First-principles data

| Crystal | Symmetry | System | Functional | Theoretical band gap [eV] | expt. |
|---|---|---|---|---|---|
| MgTl₂Se₄ | R3̄m | at the lattice parameters of MgIn₂Se₄ | HSE06+D3(BJ) | 0.7 | - |
| RbNaTl2Si2 | P4mm | - | LDA | 0.0 | - |
| WNbSi | Pmmn | - | WC | 0.0 | - |
| ScCo₃B₂ | P6/mmm | - | MS-B86bl | 0.0 | - |
| orthorhombic BeSiN2 | Pna21 | - | PBEsol | 5.0 | - |
| Mg₂Ge₄S₃Se₃ | Cm | - | GLLB-SC | 1.3 | - |
| Mg₂InN | R3̄m | - | HSE12+SOC | 0.0 | - |
| Li₃H₃ICl₂Br₃ | Cm | - | LDA | 3.8 | - |
| ZrVW₂N₂ | Amm2 | at the lattice parameters of ZrTiW₂N₂ | HSE06 | 0.0 | - |
| Tl₃TeBr | C2/m | (100) in-plane biaxial strain of +3% | HSE06 | 0.9 | - |
| AgLa₂Y | P4/mmm | - | OFR2 | 0.0 | - |
| Cs₃K₂AuSb₂ | R3̄m | ε_biax = +2.4% in the (0001) plane, all other strains zero | HSE06 | 1.4 | - |
| Hf2InN | R-3m | - | HSE06 | 0.0 | - |
| In₂SeBr₄ | I4/mmm | - | HSE06 | 2.0 | - |
| K₂PbSeTe | P2₁/m | - | HSE06 | 1.6 | - |
| MgPb₅ | P6̄2m | - | PBEsol+SOC | 0.0 | - |
| Rb₂NaAgTiSe₄ | C222 | - | DD-RSH-CAM+SOC | 3.3 | - |
| PbSnS₂ | R3̄m | - | vdW-DF-C09 | 0.0 | PbSnS2 (Pnma): optical gap = 1.05 eV |
| Ba₂SrZn | Cmm2 | - | HISS+SOC | 0.0 | - |
| LuAl | Pm3̄m | - | HSEsol | 0.0 | - |
| In₂AlGaS₆ | P1 | at the lattice parameters of In₂AlGaSe₆ | r²SCAN | 2.0 | - |
| Mg₂SnS₃O | Cm | [001], [010] shear strain component = +3.6% | DD-r2SCANH | 2.0 | - |
| AlBNP | P3m1 | -3% uniaxial strain parallel to [11̄00] | HSE06 | 1.8 | - |
| Mg₃Cd₃Se₅Te | P3m1 | -2.4% [0001] uniaxial strain, lateral dimensions fixed | HSE06 | 1.5 | - |